DFT results

We ran binary-encounter-Bethe (BEB) theory on Hartree-Fock orbitals with an ωB97M-V threshold on gaseous LuMe2 (name: dimethyllutetium) (remark: not checked against measurements; Hartree-Fock's electronic state may differ from DFT's) and found that its ⟨σ_ion v⟩ for Maxwellian electrons at kT_e = 2 eV is 1.5e-15 m³/s, its ⟨σ_ion v⟩ for Maxwellian electrons at kT_e = 3 eV is 6.4e-15 m³/s, its ⟨σ_ion v⟩ for Maxwellian electrons at kT_e = 5 eV is 2.6e-14 m³/s and its ⟨σ_ion v⟩ for Maxwellian electrons at kT_e = 10 eV is 9.9e-14 m³/s.